Simulation summary

Compound & System & Functional & Remark & Result \\
\hline
Si(111), with one H on each top Si atom & etch step H2O2(g) → H2O (near the surface, with no covalent bond to it) + O (on its neighbour Si and the site's own Si), with the surface's Si-Si (the named bond) parted (the first reaction of H2O2 near the Si-Si back bond of (*Si)2Si(OH)2; once the site has reacted with 1 H2O), 1.15 nm² cell & transition-state theory on HSE06-D3(BJ)//r²SCAN+rVV10 with a CCSD(T) cluster correction & r2SCAN+rVV10 missed its lab check on barriers; another bond may react more easily & log10 of the rate per vacant site in s⁻¹ for barrier crossing from the gas phase, 1 Torr and 25 °C -7.8; log10 of the rate per vacant site in s⁻¹ for barrier crossing from the gas phase, 1 Torr and 250 °C -4.0; log10 of the rate per vacant site in s⁻¹ for barrier crossing from the gas phase, 1 Torr and 600 °C -1.8; log10(k/s⁻¹) from the adsorbed state at 25 °C -4.2; log10(k/s⁻¹) from the adsorbed state at 250 °C 2.6; log10(k/s⁻¹) from the adsorbed state at 600 °C 6.3 \\
(101) surface of α-cristobalite SiO$_{2}$ with a single-silanol density of 4.9 nm⁻² & etch step (*O)3SiF + NH3(g) → (*O)2SiF(NH2) + *OH (NH3 breaking the Si-O back bond), 1.63 nm² surface cell & transition-state theory on HSE06-D3(BJ)//r²SCAN+rVV10 & r2SCAN+rVV10 missed its lab check on barriers; a higher saddle may lie on the way & base-10 logarithm of the reaction rate in s⁻¹ per unoccupied site, starting from the gaseous reactant at 1 Torr and 250 °C -8.5; base-10 logarithm of the reaction rate in s⁻¹ per unoccupied site, starting from the gaseous reactant at 1 Torr and 600 °C -4.2; log10(k/s⁻¹) for barrier crossing from the adsorbed state at 25 °C -18.1; log10(k/s⁻¹) for barrier crossing from the adsorbed state at 250 °C -5.3; log10(k/s⁻¹) for barrier crossing from the adsorbed state at 600 °C 1.6 \\